First-principles data

With r2SCAN on r2SCAN+rVV10 geometries, we obtain for the reaction Hf-O + H2S → Hf-SH + H-O of one molecule with one Hf-O bond in amorphous HfO2 (at one 2.12 Å bond picked for a low transition state, with the attacked Hf bonded to 7 O, and the leaving O to 3 Hf at angles of 103° and 141° to the bond) (remark: barely checked against measurements; a learned potential made the glass; other bonds change too; probably about 0.2 eV too low, to judge by coupled cluster on molecules; the search is unsure in glasses with a metal; the attacked bond doesn't fully break; a higher saddle may lie on the way) a reaction barrier measured from the free molecule and the empty glass of 1.69 eV and a reaction barrier measured from the molecule's most stable state beside the bond of 0.87 eV. With PBE0-D3(BJ) on r2SCAN+rVV10 geometries, we obtain for the reaction Ge-O + HBr → Ge-Br + H-O of one molecule with one Ge-O bond in GeO2 with an amorphous structure (lowest identified by screening such bonds) (remark: barely checked against measurements; a learned potential made the glass; probably about 0.2 eV too low, to judge by coupled cluster on molecules; the attacked bond doesn't fully break; a higher saddle may lie on the way) a reaction barrier measured from the free molecule and the empty glass of 0.05 eV. Calculations on the reaction Mg-O + NH3 → Mg-NH2 + H-O of one molecule with one Mg-O bond in MgSiO3 with an amorphous structure (mean value for 3 representative bonds) with PBE0-D3(BJ) on r2SCAN+rVV10 geometries (remark: barely checked against measurements; a learned potential made the glass; probably about 0.2 eV too low, to judge by coupled cluster on molecules; the search is unsure in glasses with a metal; at some sites the attacked bond doesn't fully break; at some sites a higher saddle may lie on the way) yield a reaction barrier measured from the free molecule and the empty glass of 2.10 eV. With RPBE//r2SCAN+rVV10, we obtain for the etch step (*N)3SiF + HCl(g) → (*N)2SiClF + *NH (HCl breaking the Si-N back bond) on a-Si3N4 with 4.3 NH2/nm² and 4.3 NH/nm² (1.16 nm² slab cell, reaction at the Si with starting bonds of 1.60 Å to F and 1.73, 1.76 and 1.78 Å to N, of which the 1.73 Å one is cleaved) (remark: r2SCAN+rVV10 missed its lab check on barriers; a higher saddle may lie on the way; a lower path may exist; its edge-sharing tetrahedra may be unusually reactive; one patch of a glass that a learned potential made; one site of one small amorphous model; the surface is metastable, as it has a lower form) a transition-state energy relative to the separated reactants of 0.97 eV. Calculations on the reaction Se-Se + HCl → Se-Cl + H-Se of one molecule with one Se-Se bond in GeSe2 with an amorphous structure (at one 2.34 Å bond picked for a low transition state and for a low product, with the attacked Se bonded to 1 Se and 1 Ge, and the leaving Se to 1 Se and 1 Ge at an angle of 101° to the bond) with r2SCAN+rVV10 (remark: barely checked against measurements; a learned potential made the glass; other bonds change too; probably about 0.2 eV too low, to judge by coupled cluster on molecules; the highest of 2 saddles; the attacked bond doesn't fully break; counted from a lower form of the glass) yield a reaction barrier measured from the free molecule and the empty glass of 0.97 eV. With PBE0-D3(BJ) on r2SCAN+rVV10 geometries, we obtain for the reaction Sn-O + NH3 → Sn-NH2 + H-O of one molecule with one Sn-O bond in amorphous SnO2 (at one 2.06 Å bond picked as typical, with the attacked Sn bonded to 5 O, and the leaving O to 3 Sn at angles of 119° and 131° to the bond) (remark: barely checked against measurements; a learned potential made the glass; other bonds change too; probably about 0.2 eV too low, to judge by coupled cluster on molecules; the search is unsure in glasses with a metal) a reaction barrier measured from the free molecule and the empty glass of 2.59 eV and a reaction barrier measured from the molecule's most stable state beside the bond of 0.78 eV. Calculations on the reaction Ge-Ge + H2S → Ge-SH + H-Ge of one molecule with one Ge-Ge bond in GeSe with an amorphous structure (attack on Ge bonded to 2 Se and 1 Ge at one representative 2.72 Å bond, displacing Ge bonded to 2 Se and 2 Ge at 114°, 115° and 127° to the breaking bond) with PBE0-D3(BJ) on r2SCAN+rVV10 geometries (remark: barely checked against measurements; a learned potential made the glass; probably about 0.2 eV too low, to judge by coupled cluster on molecules; includes a lasting rearrangement of the glass) yield a reaction barrier measured from the free molecule and the empty glass of 1.29 eV. With r2SCAN on r2SCAN+rVV10 geometries, we obtain for the reaction Si-O + H2S → Si-SH + H-O of one molecule with one Si-O bond in La2Si2O7 with an amorphous structure (one typical bond, r = 1.66 Å, θ(Si–O–Si) = 118°, nearest neighbors of attacked Si: 4 O, of leaving O: 2 Si) (remark: barely checked against measurements; a learned potential made the glass; other bonds change too; probably about 0.2 eV too low, to judge by coupled cluster on molecules; the search is unsure in glasses with a metal; the highest of 2 saddles; a higher saddle may lie on the way) a reaction barrier measured from the free molecule and the empty glass of 2.84 eV. Calculations on the reaction Al-O + NH3 → Al-NH2 + H-O of one molecule with one Al-O bond in Al3O3N with an amorphous structure (at one 1.78 Å bond picked for a low transition state and for a low product, with the attacked Al bonded to 4 O and 1 N, and the leaving O to 3 Al at angles of 131° and 134° to the bond) with r2SCAN on r2SCAN+rVV10 geometries (remark: barely checked against measurements; a learned potential made the glass; other bonds change too; probably about 0.2 eV too low, to judge by coupled cluster on molecules; the search is unsure in glasses with a metal; the attacked bond doesn't fully break) yield a reaction barrier measured from the free molecule and the empty glass of 1.42 eV. With rev-vdW-DF2 on r2SCAN+rVV10 geometries, we obtain for the reaction Si-O + CH3OH → Si-OCH3 + H-O of one molecule with one Si-O bond in hybrid organosilica glass (SiCOH) with CH2 substituted for one in four bridging oxygens (simulation cell Si32C16O48H32) (one typical bond, r = 1.62 Å, θ(Si–O–Si) = 128°, nearest neighbors of attacked Si: 4 O, of leaving O: 2 Si) (remark: barely checked against measurements; the glass is a bond-switching model; probably about 0.2 eV too low, to judge by coupled cluster on molecules) a reaction barrier measured from the free molecule and the empty glass of 1.59 eV and a reaction barrier measured from the molecule's most stable state beside the bond of 2.04 eV. With HSE06-D3(BJ)//r2SCAN+rVV10 with a ωB97M-V cluster correction, we obtain for the etch step (*Ge)(*Si)(*SiCl)GeCl + Cl(g) → (*Ge)(*SiCl)GeCl2 + *Si• (Cl• breaking the Ge-Si back bond, from the Ge side) on Cl-terminated Si0.5Ge0.5(100)-(2×1) surface with one Cl per dimer atom (at a site where one Ge atom starts bonded to Cl at 2.16, Si at 2.41, Si at 2.47, Ge at 2.44 Å, 1.22 nm² cell) (remark: r2SCAN+rVV10 missed its lab check on barriers; one random arrangement of the alloy; other bonds change too; semilocal DFT tends to lower or remove radicals' barriers; the saddle may be that of another motion; without the halogen atom's spin-orbit coupling) a transition-state energy relative to the separated reactants of -0.06 eV. Calculations on the reaction N2H4(g) → N2H3* + H* (dissociative adsorption; N2H3 goes to the In rest atom and H to the In adatom) at an adatom and the nearest rest atom (bare In and bare In) on clean InN(0001)-2×2 with In adatoms (1.30 nm² cell) with RPBE//r2SCAN+rVV10 (remark: r2SCAN+rVV10 missed its lab check on barriers; its electronic state is in doubt) yield a transition-state energy relative to the separated reactants of 0.50 eV and a reverse activation barrier Ea(rev) of 0.85 eV. Calculations on the reaction Si-N + HCl → Si-Cl + H-N of one molecule with one Si-N bond in amorphous Si2N2O (at one 1.72 Å bond picked for a low transition state, with the attacked Si bonded to 1 O and 3 N, and the leaving N to 3 Si at angles of 87° and 122° to the bond) with r2SCAN on r2SCAN+rVV10 geometries (remark: barely checked against measurements; a learned potential made the glass; probably about 0.2 eV too low, to judge by coupled cluster on molecules; the highest of 2 saddles; the attacked bond doesn't fully break) yield a reaction barrier measured from the free molecule and the empty glass of 0.75 eV and a reaction barrier measured from the molecule's most stable state beside the bond of 0.11 eV. Calculations on the ligand transfer O* + BF3 → O-BF2* + F*, which hands F to a top Zn atom (originally bonded to 3 O) on clean (10-10) facet of wurtzite-structure ZnO (periodic surface cell, 1.34 nm² in area) with RPBE//r2SCAN+rVV10 (remark: not checked against measurements; a higher saddle may lie on the way; the saddle covers only a later part of the step) yield a transition-state energy relative to the separated reactants of -0.54 eV. With rev-vdW-DF2 on r2SCAN+rVV10 geometries, we obtain for the reaction Si-O + HCl → Si-Cl + H-O of one molecule with one Si-O bond in amorphous HfSiO4 (at one 1.62 Å bond picked as typical, with the attacked Si bonded to 4 O, and the leaving O to 2 Si at an angle of 138° to the bond) (remark: barely checked against measurements; a learned potential made the glass; other bonds change too; probably about 0.2 eV too low, to judge by coupled cluster on molecules; the search is unsure in glasses with a metal; the attacked bond doesn't fully break) a reaction barrier measured from the free molecule and the empty glass of 1.83 eV. With r2SCAN on r2SCAN+rVV10 geometries, we obtain for the reaction Ta-O + HCl → Ta-Cl + H-O of one molecule with one Ta-O bond in Ta2O5 with an amorphous structure (for cleavage of one 1.89 Å bond selected for a low transition-state energy, where the attacked Ta has 5 O neighbors and the departing O has 2 Ta neighbors, with an Ta–O–Ta angle of 160°) (remark: barely checked against measurements; a learned potential made the glass; probably about 0.2 eV too low, to judge by coupled cluster on molecules; the search is unsure in glasses with a metal; the attacked bond doesn't fully break; a higher saddle may lie on the way) a reaction barrier measured from the free molecule and the empty glass of 0.66 eV and a reaction barrier measured from the molecule's most stable state beside the bond of 0.24 eV. With rev-vdW-DF2 on r2SCAN+rVV10 geometries, we obtain for the reaction La-O + NH3 → La-NH2 + H-O of one molecule with one La-O bond in La2Hf2O7 with an amorphous structure (single La–O bond (2.41 Å) chosen for low TS and product energies, attacked La with 6 O neighbours, leaving O with 1 Hf and 2 La neighbours at angles of 86° and 117° to the bond) (remark: barely checked against measurements; a learned potential made the glass; other bonds change too; probably about 0.2 eV too low, to judge by coupled cluster on molecules; the search is unsure in glasses with a metal; the energy may include a settling of the glass) a reaction barrier measured from the free molecule and the empty glass of 0.27 eV. Calculations on the reaction O-H* + TaCl5 → O-TaCl4* + HCl (first ligand exchange) on hydroxylated monoclinic ZrO2(-111), with 4.5 bridging OH per nm² (1.33 nm² cell) with r2SCAN+rVV10 (remark: this method missed its lab check on barriers; the saddle covers only part of the step) yield a transition-state energy relative to the separated reactants of -2.21 eV and an overall barrier height, largest energy difference between any state and a later, higher one, counting desorption of 1.13 eV. Calculations on the reaction Si-N + H2S → Si-SH + H-N of one molecule with one Si-N bond in H-containing amorphous SiOCN (11 at.% H, simulated as Si40O40N18C10H14) (a single 1.74 Å bond taken as typical, Si under attack has 2 Si–O and 2 Si–N bonds, leaving N bridges 3 Si with angles of 107° and 124° to the attacked bond) with r2SCAN+rVV10 (remark: barely checked against measurements; the glass is a bond-switching model; probably about 0.2 eV too low, to judge by coupled cluster on molecules) yield a reaction barrier measured from the free molecule and the empty glass of 2.14 eV and a reaction barrier measured from the molecule's most stable state beside the bond of 2.74 eV. Calculations on the reaction Si-C + CH3OH → Si-OCH3 + H-C of one molecule with one Si-C bond in a-SiOC (9 at.% C, H-free, Si42C10O64 supercell) (mean value for 3 representative bonds) with rev-vdW-DF2 on r2SCAN+rVV10 geometries (remark: barely checked against measurements; the glass is a bond-switching model; probably about 0.2 eV too low, to judge by coupled cluster on molecules) yield a reaction barrier measured from the free molecule and the empty glass of 2.82 eV. With HSE06-D3(BJ)//r2SCAN+rVV10 with a CCSD(T) cluster correction, we obtain for the etch step (*Si)2(*SiCl)SiCl + Cl(g) → (*Si)(*SiCl)SiCl2 + *Si• (Cl• breaking the Si-Si back bond; biaxially strained by +2%) on dimer-reconstructed Si(100)-(2×1) surface with each dimer atom capped by one Cl (periodic surface cell, 1.23 nm² in area) (remark: this method missed its lab check on barriers; a barrierless path may exist; semilocal DFT tends to lower or remove radicals' barriers; the saddle may be that of another motion; without the halogen atom's spin-orbit coupling) a transition-state energy relative to the separated reactants of 0.02 eV. Calculations on the reaction Si-O + H2S → Si-SH + H-O of one molecule with one Si-O bond in organosilicate glass (SiCOH) with one methyl group to three Si (modelled as Si30C10O55H30) (mean over 3 typical bonds) with rev-vdW-DF2 on r2SCAN+rVV10 geometries (remark: barely checked against measurements; the glass is a bond-switching model; probably about 0.2 eV too low, to judge by coupled cluster on molecules; at some sites the attacked bond doesn't fully break) yield a reaction barrier measured from the free molecule and the empty glass of 1.96 eV and a reaction barrier measured from the molecule's most stable state beside the bond of 2.19 eV. Calculations on the reaction Sr-O + NH3 → Sr-NH2 + H-O of one molecule with one Sr-O bond in SrTiO3 with an amorphous structure (single 2.41 Å bond chosen for low ETS, 7 O around the attacked Sr, 2 Ti and 1 Sr around the leaving O, whose other bonds make 106° and 159° with this one) with r2SCAN+rVV10 (remark: barely checked against measurements; a learned potential made the glass; other bonds change too; probably about 0.2 eV too low, to judge by coupled cluster on molecules; the search is unsure in glasses with a metal; the attacked bond doesn't fully break) yield a reaction barrier measured from the free molecule and the empty glass of 0.39 eV. With RPBE//r2SCAN+rVV10, we obtain for the reaction O-Co(C5H5)* + H2S → O-Co(SH)* + CpH (co-reactant's ligand exchange; following O-H* + CoCp2 → O-Co(C5H5)* + CpH; the grafted Co is bonded to one O and one OH of the surface) on α-cristobalite SiO2(101) with 4.9 single Si-OH groups per nm² (slab model with a 1.63 nm² lateral cell) (remark: r2SCAN+rVV10 missed its lab check on barriers; a higher saddle may lie on the way; a spin crossing wasn't calculated; its electronic state is in doubt; the reference surface isn't in its lowest form) a transition-state energy relative to the separated reactants of -0.05 eV.